Simulation summary

Compound & Symmetry & Method & p-type doping limit relative to the valence band maximum [eV] & n-type doping limit below the CBM [eV] \\
\hline
cubic ZnO & Pm$\bar{3}$n & the study of doping limits (r2SCAN, against HSE06's band edges) & 0.00 & -1.65 \\